DFT results

Q: What does r2SCAN give for H in an interstitial position in Mg45Tb13Si (R3m) (remark: 4f moments left out)?
A: The binding energy of one added H atom is 1.20 eV, the volume that one added H atom takes up is 1.7 Å³ and the change of the cell's net moment with one H atom added is 0.00 μB.